| Crystal | Space group | System | Theory | Remark | Result |
|---|---|---|---|---|---|
| MoGeO2 | R-3m | - | BEEF-vdW | doubtful: it includes the strain energy of another functional's geometry | heat of formation -1.2 eV per atom |
| ordered Mo0.25W0.75 | Immm | - | r2SCAN | - | density of electronic states g(E) within roughly 0.4 eV on either side of the Fermi level 0.466 states/eV per atom |
| TaNbGaC (tantalum niobium gallium carbide) | Pm | superlattice with 1/1 periodicity | PBEsol | - | density of electronic states g(E) within roughly 0.4 eV on either side of the Fermi level 0.333 states/eV per atom |
| Mg2Zn2Cd2S4TeSe | Cm | superlattice with 1/1 periodicity | MACE-MPA-0 (machine-learned potential) | - | Hill shear modulus 17.26 GPa; Young's modulus (Voigt–Reuss–Hill average) 46.28 GPa; maximum zone-centre phonon frequency ω_max of the modelled cell 301.4 cm⁻¹; Voigt-Reuss-Hill Poisson ratio ν_VRH 0.341; longitudinal wave velocity of the polycrystalline aggregate 4.206 km s⁻¹; shear sound speed (polycrystalline) 2.069 km s⁻¹ |
| Ta4Al3Si3 (tantalum aluminum silicide) | P2/m | superlattice with 1/1 periodicity | PBEsol | - | density of electronic states g(E) within roughly 0.4 eV on either side of the Fermi level 0.459 states/eV per atom |
| ordered Zn0.5Cd0.5Se | P3m1 | superlattice with 3/3 periodicity | HSE06 | - | volume 26 Å³/atom |
| Pd2AgGa intermetallic | P4/mmm | - | r²SCAN+D3(BJ)-ATM | - | heat of formation -0.5 eV per atom |
| ordered Sn0.5Si0.5O2 | I-4m2 | - | LAK | - | volume 11 Å³/atom |